We ran r²SCAN on an O atom (neighbours Zn at 1.96 Å (which has 5 O), In at 2.06 Å (4 O), In at 2.10 Å (6 O); 3.04 Å from the defect) at an O vacancy holding one H (charge 0; as H on metal; the missing O was bonded to 2 In and 1 Ga; nearest metals Zn at 1.7 Å, Ga at 1.9 Å, In at 2.4 Å, In at 2.5 Å and In at 3.8 Å) in a-InGaZnO (In:Ga:Zn = 1:2:1) (remark: a learned potential made the glass; it may ionize in a larger cell; this form is never the stable one in HSE06) and found that its net s spin on the atom (in its PAW sphere) is 0.002 electrons and its net p spin on the atom (in its PAW sphere) is 0.029 electrons.
We ran r²SCAN on a Zn atom (neighbours O at 1.93, 1.96, 1.96 and 2.01 Å; nearest metal In at 2.98 Å; 2.66 Å from the defect) at interstitial H (charge 0; as H on metal; nearest metals In at 2.4 Å, Zn at 2.7 Å, Zn at 2.8 Å, Zn at 3.0 Å and In at 3.1 Å) in a-InGaZnO (In:Ga:Zn = 3:1:2) (remark: a learned potential made the glass; the structure isn't a minimum in HSE06; this form is never the stable one in HSE06) and found that its net s spin on the atom (in its PAW sphere) is -0.002 electrons, its net p spin on the atom (in its PAW sphere) is -0.002 electrons and its net d spin on the atom (in its PAW sphere) is 0.003 electrons.
We ran r²SCAN on an O atom (neighbours Ga at 1.84 Å (which has 3 O), Zn at 1.97 Å (4 O), In at 2.07 Å (5 O); 2.83 Å from the defect) at an O vacancy (charge +1; the missing O was bonded to 1 In, 1 Ga and 1 Zn; nearest metals Ga at 1.6 Å, Zn at 2.4 Å, In at 3.3 Å, Zn at 3.3 Å and Zn at 3.4 Å) in low-density amorphous InGaZnO4 (5.24 g/cm³) (remark: a learned potential made the glass; this form is never the stable one in HSE06) and found that its net s spin on the atom (in its PAW sphere) is 0.006 electrons and its net p spin on the atom (in its PAW sphere) is 0.062 electrons.
We ran HSE06 on r2SCAN geometries on a Ga atom (neighbours O at 1.81, 1.83 and 1.89 Å; nearest metal Zn at 2.72 Å; 2.3 Å from the defect) with the most spin in its sphere at an O vacancy (charge +1; the missing O was bonded to 1 In, 1 Ga and 2 Zn; nearest metals Zn at 2.2 Å, Ga at 2.3 Å, In at 2.5 Å, Zn at 2.7 Å and Zn at 2.9 Å) in amorphous In-Ga-Zn oxide (In:Ga:Zn = 1:1:2) (remark: a learned potential made the glass; this form is never the stable one in HSE06) and found that its net s spin on the atom (in its PAW sphere) is 0.088 electrons, its net p spin on the atom (in its PAW sphere) is 0.101 electrons and its net d spin on the atom (in its PAW sphere) is 0.012 electrons.
When an O atom (neighbours Ga at 1.98 Å (which has 5 O), In at 2.19 Å (5 O), Ga at 2.20 Å (6 O), In at 2.32 Å (4 O); 2.22 Å from the defect) at an O vacancy (charge +1; the missing O was bonded to 2 In and 1 Ga; nearest metals Ga at 1.9 Å, In at 2.1 Å, In at 2.4 Å, Ga at 3.0 Å and Ga at 3.4 Å) in a-InGaO (In:Ga = 1:2) is calculated with HSE06 on r2SCAN geometries (remark: a learned potential made the glass; this form is never the stable one in HSE06), the net s spin on the atom (in its PAW sphere) is 0.006 electrons and the net p spin on the atom (in its PAW sphere) is 0.054 electrons.
We ran LAK on r2SCAN geometries on an H atom (neighbours In at 1.77 Å (which has 4 O), Ga at 2.02 Å (4 O); nearest O at 2.36 and 2.60 Å) at an O vacancy holding two H (charge +1; as two H on metals; the missing O was bonded to 1 In and 3 Zn; nearest metals Zn at 2.0 Å, Zn at 2.1 Å, In at 2.2 Å, Zn at 2.8 Å and Zn at 3.3 Å) in a-InGaZnO (In:Ga:Zn = 3:1:1) (remark: a learned potential made the glass; the structure isn't a minimum in HSE06; this form is never the stable one in HSE06) and found that its net s spin on the atom (in its PAW sphere) is 0.035 electrons.
We ran HSE06 on r2SCAN geometries on an In atom (neighbours O at 2.06, 2.13, 2.16, 2.20, 2.30 and 2.32 Å; nearest metal Ga at 3.04 Å; 4.37 Å from the defect) at an O vacancy (charge +1; the missing O was bonded to 1 In and 2 Ga; nearest metals Ga at 1.7 Å, In at 2.1 Å, Ga at 2.4 Å, Ga at 2.7 Å and Ga at 3.5 Å) in amorphous In-Ga oxide (In:Ga = 3:1) (remark: a learned potential made the glass; this form is never the stable one in HSE06) and found that its net s spin on the atom (in its PAW sphere) is 0.003 electrons, its net p spin on the atom (in its PAW sphere) is 0.000 electrons and its net d spin on the atom (in its PAW sphere) is 0.000 electrons.
We ran r²SCAN on an O atom (neighbours Zn at 1.93 Å (which has 4 O), Zn at 2.00 Å (4 O), In at 2.15 Å (6 O), In at 2.37 Å (6 O); H at 2.27 Å; 2.28 Å from the defect) at interstitial H (charge 0; as H on metal; nearest metals Zn at 1.7 Å, Ga at 2.5 Å, In at 2.8 Å, Ga at 2.9 Å and In at 2.9 Å) in a-InGaZnO (In:Ga:Zn = 3:2:1) (remark: a learned potential made the glass; this form is never the stable one in HSE06) and found that its net s spin on the atom (in its PAW sphere) is 0.008 electrons and its net p spin on the atom (in its PAW sphere) is 0.208 electrons.
We ran r²SCAN on an In atom (neighbours O at 2.04, 2.11, 2.16 and 2.29 Å; nearest metal Zn at 2.83 Å; 2.13 Å from the defect) with the most spin in its sphere at an O vacancy (charge +1; the missing O was bonded to 4 In; nearest metals In at 1.9 Å, In at 2.1 Å, In at 2.5 Å, Zn at 2.9 Å and In at 2.9 Å) in a-InZnO (In:Zn = 1:2) (remark: a learned potential made the glass; it may ionize in a larger cell; this form is never the stable one in HSE06) and found that its net s spin on the atom (in its PAW sphere) is 0.061 electrons, its net p spin on the atom (in its PAW sphere) is 0.050 electrons and its net d spin on the atom (in its PAW sphere) is 0.008 electrons.
We ran HSE06 on r2SCAN geometries on an In atom (neighbours O at 2.15, 2.17, 2.20 and 2.23 Å; nearest metal Zn at 3.13 Å; 2.0 Å from the defect) with the most spin in its sphere at an O vacancy holding one H (charge 0; as H on metal; the missing O was bonded to 2 In and 2 Zn; nearest metals Zn at 1.9 Å, In at 2.0 Å, Zn at 2.0 Å, In at 2.5 Å and In at 3.5 Å) in amorphous In-Ga-Zn oxide (In:Ga:Zn = 2:1:3) (remark: a learned potential made the glass; it may ionize in a larger cell; this form is never the stable one in HSE06) and found that its net s spin on the atom (in its PAW sphere) is 0.190 electrons, its net p spin on the atom (in its PAW sphere) is 0.062 electrons and its net d spin on the atom (in its PAW sphere) is 0.006 electrons.
We ran HSE06 on r2SCAN geometries on a Ga atom (neighbours O at 1.90, 1.90, 1.92, 1.99 and 2.00 Å; nearest metal Ga at 2.84 Å; 3.65 Å from the defect) at an O vacancy (charge +1; the missing O was bonded to 3 Ga; nearest metals Ga at 1.7 Å, Ga at 2.1 Å, Ga at 2.4 Å, Ga at 2.6 Å and Ga at 3.3 Å) in amorphous Ga2O3 (remark: a learned potential made the glass; this form is never the stable one in HSE06) and found that its net s spin on the atom (in its PAW sphere) is 0.002 electrons, its net p spin on the atom (in its PAW sphere) is 0.002 electrons and its net d spin on the atom (in its PAW sphere) is 0.001 electrons.
We ran r²SCAN on an O atom (neighbours Ga at 1.82 Å (which has 3 O), Zn at 1.88 Å (3 O), Zn at 1.94 Å (4 O); 3.16 Å from the defect) at an O vacancy holding one H (charge 0; as H on metal; the missing O was bonded to 1 Ga and 3 Zn; nearest metals Ga at 1.8 Å, Zn at 1.9 Å, Zn at 2.4 Å, Zn at 2.7 Å and Ga at 2.9 Å) in amorphous In-Ga-Zn oxide (In:Ga:Zn = 1:3:6) (remark: a learned potential made the glass; it may ionize in a larger cell; this form is never the stable one in HSE06) and found that its net s spin on the atom (in its PAW sphere) is 0.008 electrons and its net p spin on the atom (in its PAW sphere) is 0.067 electrons.